Simulation summary

crystal; space group; system; method; remark; result
As dangling bond (backed by two Ga) with added H near the interface of Al2O3 on As-terminated GaAs(001); -; interface 1 (Al2O3 on the upper As-terminated GaAs(001) face), 0.7 Å into the GaAs; r2SCAN; "one site in one model; this method missed its lab check"; "equilibrium As-H bond length, charge state 0 1.554 Å; harmonic As-H stretching-mode wavenumber (q = 0) 1937 cm-1; anharmonic As–H stretch-mode frequency at charge state 0 1843 cm-1; harmonic ν(As-D) at q = 0 1380 cm-1; anharmonic As-D stretching frequency, charge state 0 1332 cm-1"
reaction PhEt* → cyclo[C(CHCH3)CHCHCHCHCH]* + H* on Mo(111); -; PhEt: ethylbenzene; rev-vdW-DF2; not checked against measurements; reaction energy E_rxn, non-interacting separate adsorbates -0.53 eV
indium aluminum arsenide In3AlAs4; P-43m, No. 215; F substituting for As (F_As), ordered alloy, elemental reference states for all atomic chemical potentials; r2SCAN+rVV10 with HSE06 band edges; not checked against measurements; "formation energy with the Fermi level at midgap -2.21 eV; q minimizing the formation energy E_f(q) at EF = Eg/2 above the VBM 0.00 e"
solid Sn(tBu)2(C5H4NSe)2 (C5H4NSe has SMILES [Se-]c1ccccn1); -; molecular crystal, space group C2, 1 formula unit per primitive cell; rev-vdW-DF2; this method missed its lab check on differences between like compounds; ZPE(gas) − ZPE(crystal) -1.2 kJ/mol
isolated neutral He–Be atom pair; -; lowest state identified, spin-unrestricted SCF; scalar-relativistic r2SCAN; -; "expectation value of S² at a separation of 0.6 Å 2.00; expectation value of S² at a separation of 0.7 Å 2.00; expectation value of S² at a separation of 0.8 Å 2.00; expectation value of S² at a separation of 0.9 Å 2.00; expectation value of S² at a separation of 1 Å 0.00; expectation value of S² at a separation of 1.1 Å 0.00"
N on O's site in amorphous In-Ga-Zn oxide (In:Ga:Zn = 5:1:3); -; at an O site originally bonded to Zn at 2.10 Å, In at 2.10 Å, In at 2.12 Å, In at 2.33 Å; HSE06 (relaxed in HSE06); "a learned potential made the glass; not checked against measurements, and a related check on crystals missed; one site in one model"; "reaction energy Er for occupying the vacant O site from ½N2 (charge state going from 0 to -1, electron chemical potential at the CBM, negative if downhill) 0.80 eV; reaction energy Er for occupying the vacant O site from ½N2 (charge state going from +2 to -1, electron chemical potential at the CBM, negative if downhill) 1.22 eV"
zinc oxide ZnO; -; Cu substituting for Zn complexed with a Zn-site vacancy (Cu_Zn–V_Zn), charge -1, spin 1, about Cs symmetry, nucleus: Zn with 4 O at 1.95 to 2.02 Å, 3.26 Å from the atom with the most spin, mean of 2 alike; HSE06; the isotropic part lacks core polarization; "isotropic part of the zinc-67 hyperfine coupling -2.44 MHz; ⁶⁷Zn anisotropic hyperfine constant b (A∥ = a + 2b) 0.31 MHz"
clean C54-TiSi2(001) with adsorbed F2; -; coverage 0.64 per nm², reacted: split into 2 × F (on Ti), 1 F-F bond opened; RPBE; "not checked against measurements; the thin slab distorts; the surface is metastable, as it has a lower form"; reactive adsorption energy from the gas (negative if exothermic) -8.84 eV